Computed values

DFT (PBEsol) run on orthorhombic Ni₃Pt₃Fe₂ in #25, +1.6% (001) biaxial strain finished: near-EF spin polarization = -54.08 %, maximum atom-resolved spin moment = 3.088 μ_B, energy relative to the unstrained structure = 6.762 meV per atom, mean biaxial stress (tension positive) = 5.869 GPa
DFT (PBE) run on cubic TaRuBa₂O₆ in #225 (remark: doubtful) finished: near-EF spin polarization = -79.99 %, maximum atom-resolved spin moment = 0.711 μ_B
DFT (PBE) run on cubic GaAlMn₆C₂ in #225, uniaxially strained by -1.6% along [111] finished: near-EF spin polarization = -38.33 %, maximum atom-resolved spin moment = 1.331 μ_B, energy relative to the unstrained structure = 2.534 meV per atom, uniaxial stress (+ tensile, − compressive) = -4.423 GPa
DFT (PBEsol) run on La2MoN2O2 in P-6m2, at 10 GPa (remark: doubtful) finished: near-EF spin polarization = -15.87 %
DFT (PBE) run on L12 Fe3Ga in Pm-3m (remark: doubtful) finished: near-EF spin polarization = -56.11 %
PW91 run on Fe2SeTe in P-3m1 finished: near-EF spin polarization = -50.34 %, maximum atom-resolved spin moment = 3.162 μ_B
r2SCAN meta-GGA run on Bi2RuFeO6 in R3, +2% biaxial strain in the (0001) plane finished: near-EF spin polarization = 2.24 %, maximum atom-resolved spin moment = 3.929 μ_B
DFT (PBEsol) run on Fe3B in Cmcm finished: near-EF spin polarization = -3.04 %, maximum atom-resolved spin moment = 2.149 μ_B